Task: estimate the DFT-r2SCAN result for a (0001)-oriented surface of corundum-type In2O3 in R-3c (9.7 Å thick film).
Answer: specific surface energy 1.36 J m-2

Q: What does SevenNet-l3i5 (machine-learned potential) give for the (0001) surface of LiHg3 in P63/mmc (4.7 Å film)?
A: The specific surface energy is 0.18 J m-2.

Task: estimate the DFT-r2SCAN result for a (110)-oriented surface of PaSO in F-43m (10.5 Å thick film).
Answer: specific surface energy -0.76 J m-2

Task: estimate the DFT (LDA) result for a (001)-oriented surface of baddeleyite (ZrO2) (7.8 Å thick film) (remark: doubtful: it includes the strain energy of another functional's geometry).
Answer: specific surface energy 1.98 J m-2
Measurements on ZrO2 (monoclinic, P21/c) find a mean surface energy of 3.4 J/m² (surface enthalpy, anhydrous surface, averaged over facets, calorimetry on nanoparticles).

Q: What does revPBE give for the (110) surface of rock-salt ScN in Fm-3m (7.9 Å film) (remark: doubtful: it includes the strain energy of another functional's geometry)?
A: The specific surface energy is 2.77 J m-2.

Q: What does PBEsol+D3(BJ) give for a (11-20)-oriented surface of LaAgF4 in R-3m (8.3 Å thick film)?
A: The specific surface energy is 0.76 J m-2.

Q: What does AM05 give for a (100)-oriented surface of Fe3Ni2 in C2/m (5.7 Å thick film) (remark: doubtful: it includes the strain energy of another functional's geometry)?
A: The specific surface energy is 2.92 J m-2.

Q: What does DFT-PBEsol give for the (010) surface of Ca2Cu in Pnma (6.2 Å film)?
A: The specific surface energy is 0.70 J m-2.

Task: estimate the DFT-PBE result for a (110)-oriented surface of B1 BaO (9.9 Å thick film).
Answer: specific surface energy 0.81 J m-2

Task: estimate the MACE-MPA-0 (machine-learned potential) result for a (001)-oriented surface of ordered W0.4Mo0.6 in C2/m (8.1 Å thick film).
Answer: specific surface energy 3.60 J m-2

Q: What does DFT-PBE give for a (010)-oriented surface of TiSi in Cmmm (10.5 Å thick film)?
A: The specific surface energy is 1.14 J m-2.

Task: estimate the PET-OMat-S (machine-learned potential) result for a (110)-oriented surface of CoNiGeSi in P4mm (8.9 Å thick film).
Answer: specific surface energy 0.95 J m-2